crystal  symmetry  system  theory  remark  electronic density of states near the Fermi level (within about 0.2 eV) [states/eV per atom]
CuAuBa2  Amm2, no. 38  (010) surface, thickness t = 9.1 Å  r²SCAN  doubtful  0.821